Q: What does r2SCAN meta-GGA give for B1 Ca1 Fe1 O4 (space group Pm)?
A: The maximum atomic magnetic moment μ_max is 3.62 μB, the magnetization is 0.00 T and the energy change from FM to the most stable non-FM ordering is -227 meV per magnetic atom.